Calculated properties

[HSE06 + one-dimensional multiphonon theory] monoclinic InGaZnO4 (IGZO) in P2/m, monoclinic, vacant Ga site paired with a vacant O site, ordered cation arrangement, at the O site with 2 Ga and 2 Zn nearest neighbours, mean distance 1.99 Å, net magnetization 1 μB in charge state +2 and 2 μB in charge state +1, metastable structure in charge state +2 (remark: may be a broken-symmetry spin state; one charge is never the lowest (negative U); other routes probably dominate; such values missed their lab check badly, and real capture can be far faster): σ_p(T = 450 K) for direct multiphonon capture of a hole at a defect of charge +1 = 3.5e-21 cm², nonradiative hole capture coefficient at 300 K, direct multiphonon emission, for a centre initially in charge state +1 = 4e-15 cm³/s, E_a(σ_p) near 300 K, q = +1 before capture = 0.14 eV